Simulation summary

rev-vdW-DF2//r2SCAN+rVV10 gives the removal of one surface atom as GeF4(g) on pristine rutile GeO2(110) after adsorption of 5.6 HF/nm² (1.07 nm² supercell) (remark: not checked against measurements; an upper bound; sensitive to the slab's thickness) an energy of removal at the most favourable site found, using surface ligands where any are needed of 4.32 eV.

optB88-vdW//rev-vdW-DF2 predicts that splitting of chemisorbed AlCl2F into adsorbed AlClF and a chlorine adatom on Al-terminated NiAl(100) (remark: the same calculation in rev-vdW-DF2 missed its lab check) has a transition-state energy relative to the adsorbed reactant of 0.23 eV and an apparent activation barrier, referenced to the gas-phase reactant of -2.59 eV.

LAK on r2SCAN geometries gives InAlP2 (space group P-4m2) in which C replaces 6.25% of the Al atoms (6.8×10²⁰ cm⁻³) (ordered alloy, neutral dopants (periodic supercell), pristine r2SCAN lattice, site symmetry Cs, spin-orbit coupling excluded) (remark: not checked against measurements; another form is close in energy, and other methods may prefer it) a fraction of the conduction band edge state on carbon of 1.9 % and a CBM spin splitting (minority − majority) of 0.022 eV.

r2SCAN ΔSCF on r2SCAN+rVV10 geometries gives a C atom (bonded to N and 3 C; C-N 1.46 Å, C-C 1.53 to 1.54 Å) of intact adsorbed Mo(NtBu)2(NMe2)2 on amorphous Al2O3 with 7.2 OH per nm² (coverage 0.45 per nm²) (remark: not checked against measurements; one small patch, and a learned potential made the glass; the surface is metastable, as it has a lower form; at best metastable, as a reacted form is lower; a bond of the surface opens) a core-level C 1s binding-energy shift (relative to C bonded to N and 3 C in gaseous Mo(NtBu)2(NMe2)2) of 0.34 eV, an initial-state part of the C 1s shift (relative to C bonded to N and 3 C in gaseous Mo(NtBu)2(NMe2)2) of 0.90 eV and a final-state (screening) part of the C 1s shift (relative to C bonded to N and 3 C in gaseous Mo(NtBu)2(NMe2)2) of -0.56 eV.

PBE0-D3(BJ)/SMD//B3LYP-D4 predicts that the aqueous cleavage of the Ge-Ge bond of Ge(GeH3)2(OH)-GeH3 (a cluster model of germanium) by acid hydrolysis with H3O⁺ (3 additional explicit water molecules, 1 M etchant, direct pathway without adduct formation) (remark: this method missed its lab check; probably too high, as the hydronium must stay beside the bond) has a ΔG of the reactant complex vs. separated reactants (25 °C) of 9.6 kJ/mol, a Gibbs energy of the transition state relative to the separated reactants (Ge-O forming, Ge-Ge breaking and H transfer, 25 °C) of 164.6 kJ/mol and a ΔG of the product complex vs. separated reactants (25 °C) of 31.9 kJ/mol.

rev-vdW-DF2 predicts that AbC AcB-stacked antiparallel bilayer CaI2 (stacking written from the bottom layer up, anion sites capitalized) (remark: not checked against measurements) has a vacuum-aligned VBM (upper-side vacuum) of -6.776 eV and a conduction-band minimum (CBM) measured from the upper-surface vacuum level of -3.089 eV.

r2SCAN+rVV10 gives an adsorbed Ir monomer on Pt(111) stretched biaxially by 1.5% (remark: not checked against measurements; functionals disagree on its spin; the slab's magnetism may be an artefact) a ΔE_hop, easy direction of 0.526 eV.

r²SCAN gives near-interface oxygen vacancy in a-La2O3/a-SiO2 (1.8 Å into a-La2O3 from interface 1, 4 La neighbors, EF = E_VBM(a-La2O3), O2 molecule reference) (remark: one site in one model; a nearby site is lower; a lower state of another sort isn't counted; not checked against measurements) a formation energy, charge state +1 of 3.14 eV.

RPBE//rev-vdW-DF2 predicts that MoF5 on NH-precovered Mo(110) (10.7 NH/nm²) (supercell area of 1.12 nm²) (remark: the same calculation in rev-vdW-DF2 missed its lab check on clean surfaces; the layer rearranges into a higher form than its reference, and a lower one may exist; an adsorbed state may be short-lived; it may split as it lands) has an energy of adsorption (negative = exothermic) of -0.87 eV and an adsorption energy difference from the bare surface (positive if weaker) of 1.75 eV.

r2SCAN+rVV10 gives the etch step (*N)2(*NH)Hf(NH2) + HF(g) → (*N)2(*NH)HfF + NH3(g) (HF replacing NH2; Hf in place of the reacting Si atom; the site also has a dative bond to *NH) on β-Si3N4(0001) with 6.0 NH2 and 6.0 NH per nm² (1.50 nm² cell) (remark: the saddle covers only a later part of the step; the saddle may be that of another motion; charges from the smooth valence density) a QTAIM charge of the reacting Hf atom in the transition state of 2.46 e, a QTAIM charge of the reacting N atom in the transition state of -1.32 e, a QTAIM charge of the reacting F atom in the transition state of -0.77 e and a QTAIM charge of the reacting H atom in the transition state of 0.48 e.

LC-ωPBE-D3(BJ)/SMD//B3LYP-D4 predicts that Si–Ge bond oxidation in Si(OH)3-Ge(GeH3)3 (SiGe model cluster) by aqueous HO2⁻ (stepwise oxidation mechanism, 3 additional explicit waters, etchant concentration 1 mol/L) (remark: this method missed its lab check; the change with temperature is unreliable; a structure keeps a stray imaginary mode; ωB97M-V's barriers for Ge and SiGe are far above those from measured etch rates) has a log10 of the per-bond transition state theory rate in s⁻¹ at 80 °C in 1 M etchant of 5.6.

r2SCAN on r2SCAN+rVV10 geometries gives a surface Si atom (bonded to 2 Si and Ge, and to O of the adsorbate; 0.6 Å below the adsorbate-free surface's top heavy atom) beside intact adsorbed acetylacetone (enol) on Si0.5Ge0.5(100)-p(2×2) (clean, asymmetric-dimer model) (surface coverage 0.82 nm⁻²) (remark: one random arrangement of the alloy) a ground-state Bader charge of Si of 0.73 e and an atoms-in-molecules (AIM) charge on Si with the core vacancy present and its charge counted of -0.12 e.

PBEsol on r2SCAN geometries gives an extra Ta atom in fluorosilicate glass (SiOF) with 7% F (charge +2, Fermi level at mid-gap, mean over cells' lowest sites) (remark: not checked against measurements; the glass is a bond-switching model) a heat of solution relative to bulk Ta of 5.50 eV and a formation energy with μ_Ta set to the energy of an isolated Ta atom of -3.43 eV.

r2SCAN+rVV10 gives the reaction Sn* + 4 F* + 2 THF(g) → Sn vacancy + SnF4(THF)2(g) at a top Sn atom (originally bonded to 5 O and 1 F) on fluorinated rutile SnO2(110) slab with 9.3 surface F per nm² (1.29 nm² supercell) (remark: not checked against measurements; sensitive to the slab's thickness) an energy of the overall reaction per atom removed of 3.69 eV.

LAK on r2SCAN geometries predicts that an O atom (bonded to 2 Ga and 1 Zn; 3.70 Å from the defect) at interstitial H (charge -1; as a hydroxyl; nearest metals Ga at 2.5 Å, Zn at 2.6 Å, Zn at 2.7 Å, Zn at 2.8 Å and Ga at 2.8 Å) in Ga-Zn-O in the amorphous phase (Ga:Zn at. ratio 1:2) (remark: such values missed their lab check; a learned potential made the glass; metals trap two of the electrons, and in HSE06 such forms are almost never as stable as charge +1) has a C_Q(¹⁷O) of 4.84 MHz.

rev-vdW-DF2 gives SiH4 on Ni/Si-terminated NiSi(111) with 1.7 preadsorbed CH2CHCH2 per nm² (supercell area of 1.16 nm²) (remark: it may split as it lands) a minimum adsorbate–surface Si–Ni distance of 2.38 Å, a nearest-neighbor distance from adsorbate Si to surface Si of 2.87 Å, a minimum adsorbate–surface H–Ni distance of 1.51 Å and a length of the longest Si-H bond within the adsorbed species of 1.82 Å.